Computed values

With r2SCAN+rVV10, we obtain for orthorhombic PaAg₂Cs₂Te₄ (space group C222, #21) an a-axis electron effective mass of 13 m0.
With DFT-r2SCAN, we obtain for tetragonal WRaO₄ (space group I4₁/a, #88) an electron eff. mass (ab plane) of 1.5 m0 and a c-axis electron effective mass of 24 m0.
With r2SCAN+rVV10, we obtain for Cs2O (space group P-3m1) an electron eff. mass (ab plane) of 0.38 m0 and a c-axis electron effective mass of 0.43 m0.
Calculations on monoclinic LiKCN₂ (space group P2/c, #13) with DFT-r2SCAN yield a conduction-band effective mass at 2° from the c axis of 0.76 m0, a me* at 2° from the (100) plane normal of 0.94 m0 and an electron effective mass me* along the b direction of 1.3 m0.
Calculations on trigonal PtFeAcO₆ (space group P312, #149) with r2SCAN+U yield an electron eff. mass (ab plane) of 23 m0.
With r2SCAN+U, we obtain for CaTiF5 (space group C2/c) a conduction-band effective mass at 2° from the c axis of 2.8 m0 and a me* at 2° from the (100) plane normal of 40 m0.
Calculations on triclinic BaP₂F₁₂ (space group P1, #1) with r2SCAN+rVV10 yield an electron effective mass at 3° from the a axis of 0.61 m0, a conduction-band effective mass 8° off the ac-plane normal of 0.72 m0 and an electron mass 3° off the ab-plane normal of 0.97 m0.
With r2SCAN+U, we obtain for monoclinic WCoSr₂O₆ an electron effective mass me* along the b direction of 2.3 m0, a c-axis electron effective mass of 2.3 m0 and an electron effective mass m* parallel to the reciprocal axis a* of 5.1 m0.
With r2SCAN+rVV10, we obtain for orthorhombic FrZnCmTe₃ (space group Cmcm, #63) an a-axis electron effective mass of 0.32 m0, a c-axis electron effective mass of 0.92 m0 and an electron effective mass me* along the b direction of 3.7 m0.
With r2SCAN+rVV10, we obtain for triclinic C₂₄H₂₄N₂O₂ (space group P-1, #2) an electron effective mass at 5° from the a axis of 1.1 m0 and a conduction-band effective mass at 4° to the b direction of 5.3 m0.
With r2SCAN+U, we obtain for monoclinic Ba₂Mn₃Se₆O₁₈ (space group P2₁/c, #14) an effective mass mn* for electrons 17° away from [101] of 8.9 m0 and an electron effective mass me* along the b direction of 23 m0.
With r2SCAN+rVV10, we obtain for rhombohedral PtSe₂ (space group R-3m, #166) an electron eff. mass (ab plane) of 0.39 m0 and a c-axis electron effective mass of 0.44 m0.
With r2SCAN+rVV10, we obtain for orthorhombic Ba₄AsPO (space group Cmcm, #63) an a-axis electron effective mass of 0.23 m0, a c-axis electron effective mass of 0.23 m0 and an electron effective mass me* along the b direction of 0.84 m0.
Calculations on Ba4Re2O9(BO3) (space group Cm) with DFT-r2SCAN yield an electron effective mass me* along the b direction of 1.4 m0, an electron effective mass at 2° from the a axis of 3.0 m0 and an electron mass 2° off the ab-plane normal of 36 m0.
Calculations on Li2HfCl6 (space group P-31c) with r2SCAN+rVV10 yield an electron eff. mass (ab plane) of 3.0 m0 and a c-axis electron effective mass of 30 m0.
Calculations on orthorhombic Ag₃PO₄ (space group Pmn2₁, #31) with DFT-r2SCAN yield an a-axis electron effective mass of 0.37 m0, an electron effective mass me* along the b direction of 0.38 m0 and a c-axis electron effective mass of 0.55 m0.
With DFT-r2SCAN, we obtain for monoclinic RuZnLa₂O₆ (space group P2₁/m, #11) a conduction-band effective mass at 5° from the c axis of 9.0 m0, an electron effective mass me* along the b direction of 9.3 m0 and a me* at 5° from the (100) plane normal of 16 m0.
Calculations on triclinic Zn₂(HPO₃)₂·5H₂O (space group P-1, #2) with DFT-r2SCAN yield a conduction-band effective mass at 14° from the c axis of 0.95 m0, a conduction-band effective mass 24° off the ac-plane normal of 1.0 m0 and an electron effective mass at 20° from the a axis of 1.6 m0.
Calculations on triclinic C₄H₉N₄Sb (space group P-1, #2) with r2SCAN+rVV10 yield an electron effective mass at 10° from the a axis of 0.83 m0, a conduction-band effective mass at 3° to the b direction of 1.4 m0 and an electron mass 2° off the ab-plane normal of 5.0 m0.
Calculations on monoclinic CH₄LaNaO₇P₂ (space group P2₁/c, #14) with r2SCAN+rVV10 yield an electron effective mass at 5° from the a axis of 23 m0.
Calculations on orthorhombic GaCuF₅ (space group Immm, #71) with DFT-r2SCAN yield an electron effective mass me* along the b direction of 7.6 m0, a c-axis electron effective mass of 9.4 m0 and an a-axis electron effective mass of 15 m0.
Calculations on trigonal V₅Rb₃O₁₄ (space group P31m, #157) with DFT-r2SCAN yield an electron eff. mass (ab plane) of 1.4 m0.
Calculations on monoclinic C₁₃H₉CdNO₄ (space group C2/c, #15) with r2SCAN+rVV10 yield an electron effective mass at 19° from the a axis of 10 m0, an electron effective mass me* along the b direction of 12 m0 and an electron mass 19° off the ab-plane normal of 23 m0.
With DFT-r2SCAN, we obtain for FeP4 (space group C2/c) a conduction-band effective mass at 20° from the c axis of 0.69 m0, an electron effective mass me* along the b direction of 0.81 m0 and a me* at 20° from the (100) plane normal of 1.1 m0.
With DFT-r2SCAN, we obtain for tetragonal YNaF₄ (space group P4/mmm, #123) an electron eff. mass (ab plane) of 0.72 m0 and a c-axis electron effective mass of 0.83 m0.
With r2SCAN+U, we obtain for monoclinic W₂GdFrO₈ (space group C2/c, #15) an electron effective mass at 3° from the a axis of 2.1 m0 and an electron mass 3° off the ab-plane normal of 2.6 m0.
With DFT-r2SCAN, we obtain for hilgardite-type Ba₂B₅O₉Cl an electron effective mass me* along the b direction of 0.70 m0, a c-axis electron effective mass of 0.80 m0 and an a-axis electron effective mass of 0.85 m0.
With DFT-r2SCAN, we obtain for NbAsO4 (space group Pna21) an electron effective mass me* along the b direction of 2.2 m0, an a-axis electron effective mass of 5.9 m0 and a c-axis electron effective mass of 23 m0.
With r2SCAN+rVV10, we obtain for orthorhombic Rb₂P₃ (space group Fmmm, #69) a c-axis electron effective mass of 0.32 m0, an electron effective mass me* along the b direction of 0.98 m0 and an a-axis electron effective mass of 1.4 m0.
With DFT-r2SCAN, we obtain for LaTiNbO6 (space group Pna21) a c-axis electron effective mass of 1.4 m0, an a-axis electron effective mass of 3.1 m0 and an electron effective mass me* along the b direction of 19 m0.
With DFT-r2SCAN, we obtain for tetragonal PdK₂FrF₅ (space group P4/mbm, #127) a c-axis electron effective mass of 6.9 m0.
Calculations on triclinic CoGd₆Cl₁₀ (space group P-1, #2) with r2SCAN+rVV10 yield a conduction-band effective mass at 18° from the c axis of 37 m0.